Computed values

compound & functional & remark & out-of-plane high-frequency dielectric constant of the film \\
\hline
P3221 SiO2(01-11) on Im-3m Ta(100) & r2SCAN+rVV10 & carriers leaked into the film; this method missed its lab check & 2.46 \\
P42/mnm MgF2(110) on Fm-3m CoSi2(110) & r2SCAN+rVV10 & this method missed its lab check & 1.96 \\
I-42m Zr3GeO8(001) on Im-3m Mo(100) & r2SCAN+rVV10 & this method missed its lab check & 4.56 \\
YScO$_3$(001)/Nb(110) interface & r2SCAN+rVV10 & carriers leaked into the film; this method missed its lab check & 4.44 \\
ZnGa$_2$O$_4$(110)/Ni(110) interface & r2SCAN+rVV10 & this method missed its lab check & 3.90 \\
Mg(OH)$_2$(0001)/Ni(111) interface & r2SCAN+rVV10 & this method missed its lab check & 2.55 \\